Calculated properties

We ran r2SCAN on RhPdPt (P3m1) and found that its magnetic polarization J is 0.41 T and its spin polarization P at the Fermi energy is -3 %. When Mn12O7F17 (P1) is calculated with r2SCAN+U, the magnetic polarization J is 1.47 T and the spin polarization P at the Fermi energy is 100 %. When Sr2PtGa (P21/m) is calculated with r2SCAN, the magnetic polarization J is 0.031 T and the spin polarization P at the Fermi energy is -7 %. We ran r2SCAN on Ni5Ru (Cmmm) and found that its magnetic polarization J is 0.98 T and its spin polarization P at the Fermi energy is -63 %. We ran r2SCAN on Fe6IrPt (P4/mmm) and found that its magnetic polarization J is 2.15 T and its spin polarization P at the Fermi energy is -55 %. We ran r2SCAN on MnCoAs (P-62m) and found that its magnetic polarization J is 1.27 T and its spin polarization P at the Fermi energy is -5 %. When Eu5Re2O12 (C2/m) is calculated with r2SCAN, the magnetic polarization J is 1.42 T and the spin polarization P at the Fermi energy is 100 %. We ran r2SCAN on Ni3Cu4 (I4/mmm) and found that its magnetic polarization J is 0.20 T and its spin polarization P at the Fermi energy is -35 %. We ran r2SCAN+U on CrAm2SbO7 (Imma) and found that its magnetic polarization J is 0.75 T. When C6H10BaNiO11 (Cc) is calculated with r2SCAN+U+rVV10, the magnetic polarization J is 0.079 T. We ran r2SCAN on Co5Ni4Pt (P1) and found that its magnetic polarization J is 1.31 T and its spin polarization P at the Fermi energy is -70 %. When Ag3MnCr8S16 (R3m) is calculated with r2SCAN, the magnetic polarization J is 0.58 T and the spin polarization P at the Fermi energy is 91 %. We ran r2SCAN+U on LiNpSn2Cl8 (P-1) and found that its magnetic polarization J is 0.13 T. When NaAmO2 (I41/amd) is calculated with r2SCAN, the magnetic polarization J is 1.18 T and the spin polarization P at the Fermi energy is 100 %. When La6PaO12 (R-3) is calculated with r2SCAN, the magnetic polarization J is 0.036 T and the spin polarization P at the Fermi energy is -96 %. We ran r2SCAN on Fe3Co2 (I4/mmm) and found that its magnetic polarization J is 2.50 T and its spin polarization P at the Fermi energy is -21 %. Measurements on Co0.4Fe0.6 (alloy) find a saturation magnetisation of 2.43 T (film, electrodeposited with boron reducer, annealed at 200 C). When NaHg3F8 (Pm-3m) is calculated with r2SCAN, the magnetic polarization J is 0.071 T and the spin polarization P at the Fermi energy is -100 %. We ran r2SCAN+rVV10 on La6RuSe5 (C2/m) and found that its magnetic polarization J is 0.045 T and its spin polarization P at the Fermi energy is -12 %. When Cr2PaNpO8 (C2) is calculated with r2SCAN+U, the magnetic polarization J is 0.16 T. When CoNiIr2 (C2/m) is calculated with r2SCAN, the magnetic polarization J is 0.85 T and the spin polarization P at the Fermi energy is -17 %. When C-type VP3O9 (Cc) is calculated with r2SCAN+U, the magnetic polarization J is 0.15 T. We ran r2SCAN on FeCo6Ni5 (Immm) and found that its magnetic polarization J is 1.58 T and its spin polarization P at the Fermi energy is -66 %. When Eu(ClO4)3 (P63/m) is calculated with r2SCAN, the magnetic polarization J is 0.32 T. When Ba2Sr6Ca (C2/m) is calculated with r2SCAN, the magnetic polarization J is 0.012 T and the spin polarization P at the Fermi energy is -21 %.